Computed values

NaTiO(PO4) (Pna21); r²SCAN; electron DOS mass mde 18 mₑ; 300 K effective density of conduction-band states NC 1.9e+21 per cm³; splitting between the lowest and second-lowest conduction bands 0.00 eV; hole mass 13 mₑ; density-of-states mass md* for holes 9.5 mₑ; effective density of states at the valence band edge at 300 K 7.3e+20 per cm³
La₅Cu₂Ga₃Al₁₅ (I4mm, tetragonal); r²SCAN; number of electrons in occupied 4s states per Ga atom 1.0; centroid of the occupied Ga 4s PDOS (EF = 0) -7.23 eV; number of electrons in occupied 4p states per Ga atom 2.3; centroid of the occupied Ga 4p PDOS (EF = 0) -3.35 eV; number of electrons in occupied 3p states per Al atom 2.1; centroid of the occupied Al 3p PDOS (EF = 0) -3.39 eV
C₁₄H₁₂N₄ (P1̄, triclinic); r2SCAN+rVV10; mh* (∥ a) 2.6 mₑ
Ni₂PdPt₂ (C2/m, monoclinic); r²SCAN; Fermi-level DOS projected onto Ni 3d orbitals (per eV per Ni atom) 1.10; Fermi-level DOS projected onto Pd 4d orbitals (per eV per Pd atom) 0.59; Fermi-level DOS projected onto Pt 5d orbitals (per eV per Pt atom) 0.64
Ba₄InIr₃O₁₂ (C2/m, monoclinic), Mössbauer signal from 193Ir nuclei; r²SCAN; mean isomer shift δ with respect to metallic iridium -0.65 mm/s
Hf₃Mn₂In₃ (P6̄2m, hexagonal); r²SCAN; electric field gradient Vzz at Hf 19.3 ×10²¹ V/m²; η of the EFG at Hf 0.40; Hf quadrupolar coupling constant CQ (absolute value) 1570 MHz; frequency of the uppermost Hf NQR line 331 MHz; electric field gradient Vzz at Mn 0.29 ×10²¹ V/m²; η of the EFG at Mn 0.00
Li₂AcPuF₈ (I4̄, tetragonal); r2SCAN shifted to the HSE06 gap; refractive index extrapolated to infinite wavelength 1.50; electronic contribution to the dielectric constant 2.26; n(589 nm) 1.51; optical birefringence (λ → ∞) 0.021; birefringence at a wavelength of 589 nm 0.022; Abbe number Vd 94
SrPt₅Ga₃ (Cmcm, orthorhombic); r²SCAN; Fermi-level DOS projected onto Sr 4d orbitals (per eV per Sr atom) 0.25; Fermi-level DOS projected onto Pt 5d orbitals (per eV per Pt atom) 0.27; Fermi-level DOS projected onto Ga 4s orbitals (per eV per Ga atom) 0.058; Fermi-level DOS projected onto Ga 4p orbitals (per eV per Ga atom) 0.31
CaMgSi₂ (Pnma, orthorhombic); r²SCAN; E_f -0.38 eV/atom
Sr2CuSn3 (Fmmm); r²SCAN; interband contribution to ε2 at 3 eV 12; interband contribution to ε2 at 5 eV 5.1
Sr3YIrO6 (R-3c); r²SCAN; bulk modulus divided by modulus of rigidity 1.90; vl 5.48 km s⁻¹; shear sound velocity 3.05 km s⁻¹; average elastic wave velocity vm 3.40 km s⁻¹; T_Debye 417 K; theoretical minimum κL 1.1 W m⁻¹ K⁻¹
ErYNCl3 (C2/m); r2SCAN+rVV10 (remark: 4f levels left out); E above hull 0.0 meV atom⁻¹; density 4.77 g/cm3
YSbTe (Pnma, orthorhombic); r2SCAN+rVV10; electric field gradient Vzz at Te -4.53 ×10²¹ V/m²; η of the EFG at Te 0.85
ScNiRuP₂ (I4̄m2, tetragonal); r²SCAN; electric field gradient Vzz at P 3.40 ×10²¹ V/m²; η of the EFG at P 0.53
clinopyroxene CaCoGe₂O₆; r2SCAN+U; electric field gradient Vzz at Ca 2.98 ×10²¹ V/m²; η of the EFG at Ca 0.63; Ca quadrupolar coupling constant CQ (absolute value) 2.94 MHz; frequency of the uppermost Ca NQR line 0.604 MHz; electric field gradient Vzz at Co 9.43 ×10²¹ V/m²; η of the EFG at Co 0.69
Y3In2Te6 (C2/m); r2SCAN+rVV10; interband contribution to ε2 at 3 eV 16; interband contribution to ε2 at 5 eV 11
Pt₂Au₇ (P6̄2m, hexagonal); r²SCAN; cell volume per atom 17.2 Å³/atom
CeCdPa2O8 (I-4m2); r²SCAN; mh* (ab plane) 1.2 mₑ; c-axis hole effective mass 3.2 mₑ
FeNi₂Pt₆ (Fmmm, orthorhombic); r²SCAN; calculated band gap 0.00 eV
ScTiCu₄ZnAl (P4/mmm, tetragonal); r²SCAN; E_f -0.32 eV/atom
EuNi2B2C (I4/mmm); r²SCAN; number of electrons in occupied 5d states per Eu atom 1.8; centroid of the occupied Eu 5d PDOS (EF = 0) -4.28 eV; number of electrons in occupied 4f states per Eu atom 6.7; centroid of the occupied Eu 4f PDOS (EF = 0) -0.47 eV; number of electrons in occupied 3d states per Ni atom 8.8; centroid of the occupied Ni 3d PDOS (EF = 0) -2.33 eV
Y₃IrIn₅ (P6̄2m, hexagonal); r²SCAN; shortest Ir–In bond length 2.86 Å; nearest-neighbour spacing d(In–In) 2.91 Å; shortest Y–Ir bond length 2.92 Å
TiOF (P2/m); r2SCAN+U; conduction-band effective mass along a 0.78 mₑ; electron effective mass me* along the c direction 0.96 mₑ; electron mass parallel to the b-axis 1.4 mₑ
NaCa₂Al₄(CO₃)₄(OH)₈Cl (P4/nmm, tetragonal); r2SCAN+rVV10; mean Bader charge on chlorine atoms -0.77 e
CaLaCuSe₃ (Cmcm, orthorhombic); r2SCAN+rVV10; calculated V(∂Eg^dir/∂V) -0.36 eV; inverse volume compressibility 50.5 GPa
NiTi₂Te₄ (C2/m, monoclinic); r²SCAN; mean Bader charge on nickel atoms 0.24 e; mean Bader charge on titanium atoms 1.43 e; mean Bader charge on tellurium atoms -0.78 e
MoMn₂Co (Fm3̄m, cubic); r²SCAN; electronic density of states at the Fermi level N(EF) 0.42 per eV per atom
CuInZrSeS₂ (Cmcm, orthorhombic); r²SCAN; ⟨V_Bader⟩(Cu) 12.7 Å3; ⟨V_Bader⟩(In) 26.9 Å3; ⟨V_Bader⟩(Zr) 12.8 Å3; ⟨V_Bader⟩(Se) 26.9 Å3; ⟨V_Bader⟩(S) 27.3 Å3
RbKBi₂S₄ (C2, monoclinic); r2SCAN+rVV10; shortest Bi–S bond length 2.56 Å; shortest K–S bond length 3.20 Å; shortest Rb–S bond length 3.20 Å
AcCuMgSe₃ (P2₁/m, monoclinic); r²SCAN; shortest Cu–Se bond length 2.48 Å; shortest Mg–Se bond length 2.67 Å; shortest Ac–Se bond length 3.11 Å
Cu₂SF (R3̄m, rhombohedral); r²SCAN; reflectance at a wavelength of 450 nm 17 %; reflectance at a wavelength of 550 nm 21 %; reflectance at a wavelength of 633 nm 7 %; reflectance at a wavelength of 650 nm 8 %
ScPt₂Ga (Cmcm, orthorhombic); r²SCAN; Fermi-level DOS projected onto Sc 3d orbitals (per eV per Sc atom) 0.69; Fermi-level DOS projected onto Pt 5d orbitals (per eV per Pt atom) 0.18; Fermi-level DOS projected onto Ga 4s orbitals (per eV per Ga atom) 0.066; Fermi-level DOS projected onto Ga 4p orbitals (per eV per Ga atom) 0.48